Computed values

Task: estimate the HSE06 result for NpOSe in P4/nmm, no. 129.
Answer: largest local magnetic moment (spin contribution) 2.758 μB